Calculated properties

compound & system & method & remark & mixing enthalpy ΔH_mix with respect to PdTa2S3Se3 and PdTa2S3Te3 in the same 2D structure [meV per atom] \\
\hline
PdTa2S3TeSe2 & sheet & PBEsol & doubtful: it includes the strain energy of another functional's geometry & 6.587 \\
Ta2PdS3Te2Se & nanosheet & PBEsol & doubtful: it includes the strain energy of another functional's geometry & 2.190 \\